Calculated properties

the P21/c monoclinic phase of HfO2 with Lu dopants at 6.25% of cation sites and charge-neutralizing O vacancies at 1.56% of sites (epitaxially strained to the (001) plane of the polar phase at -2% biaxial strain, in its own lowest-energy orientation, single Hf30Lu2O63 SQS) was studied in r2SCAN+rVV10 (remark: not checked against measurements), where its energy difference from the polar Pca2_1 film, E − E_film(Pca2_1) equals -27.6 meV per formula unit.
Pca2₁ Hf0.5Zr0.5O2 with 12.5% Sc on cation sites, compensated by vacancies on 3.12% of O sites (epitaxially strained to the (001) plane of the polar phase at +2% biaxial strain, in its own lowest-energy orientation, single Hf14Zr14Sc4O62 SQS) was studied in PBEsol (remark: not checked against measurements), where its energy difference from the polar Pca2_1 film, E − E_film(Pca2_1) equals -13.4 meV per formula unit.
Within r2SCAN, defective monoclinic HfO2 (P21/c) containing non-charge-compensated O vacancies, 3.12% of O sites (sharing the in-plane lattice of the polar phase's (111) film at +2% biaxial strain, in the orientation where its own energy is lowest, Hf32O62 computational cell) (remark: not checked against measurements) is found to have an energy difference from the polar Pca2_1 film, E − E_film(Pca2_1) of -10.5 meV per formula unit.
Within r2SCAN, antipolar Pbca-HfO2 with 6.25% of the host cations replaced by lanthanum and 6.25% by niobium (epitaxially strained to the (001) plane of the polar phase at 0% biaxial strain, in its own lowest-energy orientation, single Hf28La2Nb2O64 SQS) (remark: not checked against measurements) is found to have an energy difference from the polar Pca2_1 film, E − E_film(Pca2_1) of -10.3 meV per formula unit.
HfO2 in the tetragonal P42/nmc phase with 6.25% lanthanum and 6.25% tantalum substitution on the cation sublattice (epitaxially strained to the (001) plane of the polar phase at 0% biaxial strain, in its own lowest-energy orientation, single Hf28La2Ta2O64 SQS) was studied in PBEsol (remark: the same calculation in r2SCAN+rVV10 missed its lab check; the tetragonal cell is distorted, and is tetragonal only on average), where its energy difference from the polar Pca2_1 film, E − E_film(Pca2_1) equals 37.8 meV per formula unit.
Within HSE06 on r2SCAN+rVV10 geometries, t-HfO2:Nd (P42/nmc) with 6.25% Nd on the cation sublattice and 1.56% charge-compensating V_O on the O sublattice (epitaxially strained to the (001) plane of the polar phase at -2% biaxial strain, in its own lowest-energy orientation, single Hf30Nd2O63 SQS) (remark: the same calculation in r2SCAN+rVV10 missed its lab check; the tetragonal cell is distorted, and is tetragonal only on average) is found to have an energy difference from the polar Pca2_1 film, E − E_film(Pca2_1) of 27.6 meV per formula unit.
tetragonal (P42/nmc) HfO2 with Al on 6.25% of the cation sites and Ta on 6.25% of the cation sites (clamped to the polar phase's (001) plane at -2% biaxial strain, in its own lowest orientation, one quasi-random Hf28Al2Ta2O64 cell) was studied in r2SCAN+rVV10 (remark: this method missed its lab check; the tetragonal cell is distorted, and is tetragonal only on average), where its energy difference from the polar Pca2_1 film, E − E_film(Pca2_1) equals 22.5 meV per formula unit.
Within LDA, the P21/c monoclinic phase of ZrO2 with La dopants at 6.25% of cation sites and charge-neutralizing O vacancies at 1.56% of sites (epitaxially strained to the (001) plane of the polar phase at -3% biaxial strain, in its own lowest-energy orientation, single Zr30La2O63 SQS) (remark: not checked against measurements) is found to have an energy difference from the polar Pca2_1 film, E − E_film(Pca2_1) of 0.3 meV per formula unit.
Within LDA, monoclinic (P21/c) Hf0.5Zr0.5O2 with Ga on 12.5% of the cation sites and compensating vacancies on 3.12% of the O sites (clamped to the polar phase's (001) plane at 0% biaxial strain, in its own lowest orientation, one quasi-random Hf14Zr14Ga4O62 cell) (remark: not checked against measurements) is found to have an energy difference from the polar Pca2_1 film, E − E_film(Pca2_1) of -32.9 meV per formula unit.
Within HSE06 on r2SCAN+rVV10 geometries, t-ZrO2:Al (P42/nmc) with 12.5% Al on the cation sublattice and 3.12% charge-compensating V_O on the O sublattice (epitaxially strained to the (111) plane of the polar phase at 0% biaxial strain, in its own lowest-energy orientation, single Zr28Al4O62 SQS) (remark: the same calculation in r2SCAN+rVV10 missed its lab check; the polar phase is strongly distorted; the tetragonal cell is distorted, and is tetragonal only on average) is found to have an energy difference from the polar Pca2_1 film, E − E_film(Pca2_1) of -25.6 meV per formula unit.
defective monoclinic ZrO2 (P21/c) containing non-charge-compensated O vacancies, 3.12% of O sites (sharing the in-plane lattice of the polar phase's (001) film at +2% biaxial strain, in the orientation where its own energy is lowest, Zr32O62 computational cell) was studied in LDA (remark: not checked against measurements), where its energy difference from the polar Pca2_1 film, E − E_film(Pca2_1) equals -60.8 meV per formula unit.
Within PBEsol, Pca2₁ Hf0.5Zr0.5O2 with 3.12% Ba on cation sites, compensated by vacancies on 1.56% of O sites (epitaxially strained to the (111) plane of the polar phase at -2% biaxial strain, in its own lowest-energy orientation, single Zr16Hf15BaO63 SQS) (remark: not checked against measurements) is found to have an energy difference from the polar Pca2_1 film, E − E_film(Pca2_1) of 0.0 meV per formula unit.
Within r2SCAN+rVV10, polar orthorhombic (Pca21) ZrO2 with La on 6.25% of the cation sites and Nb on 6.25% of the cation sites (epitaxially strained to the (001) plane of the polar phase at -2% biaxial strain, in its own lowest-energy orientation, single Zr28La2Nb2O64 SQS) (remark: not checked against measurements) is found to have an energy difference from the polar Pca2_1 film, E − E_film(Pca2_1) of -21.5 meV per formula unit.
Within LDA, the P21/c monoclinic phase of HfO2 with In dopants at 6.25% of cation sites and charge-neutralizing O vacancies at 1.56% of sites (epitaxially strained to the (111) plane of the polar phase at +2% biaxial strain, in its own lowest-energy orientation, single Hf30In2O63 SQS) (remark: not checked against measurements) is found to have an energy difference from the polar Pca2_1 film, E − E_film(Pca2_1) of -13.3 meV per formula unit.
Sn-doped orthorhombic Pbcn HfO2 with 6.25% of cation sites doped (epitaxially strained to the (001) plane of the polar phase at +2% biaxial strain, in its own lowest-energy orientation, single Hf30Sn2O64 SQS) was studied in PBEsol (remark: not checked against measurements), where its energy difference from the polar Pca2_1 film, E − E_film(Pca2_1) equals 99.3 meV per formula unit.
the P21/c monoclinic phase of Hf0.5Zr0.5O2 with Lu dopants at 6.25% of cation sites and charge-neutralizing O vacancies at 1.56% of sites (epitaxially strained to the (001) plane of the polar phase at +2% biaxial strain, in its own lowest-energy orientation, single Hf15Zr15Lu2O63 SQS) was studied in PBEsol (remark: not checked against measurements), where its energy difference from the polar Pca2_1 film, E − E_film(Pca2_1) equals -80.6 meV per formula unit.